First-principles data

- antiperovskite Ba3SnO (Pm-3m): r2SCAN modulus of rigidity 28 GPa, modulus of elasticity 68 GPa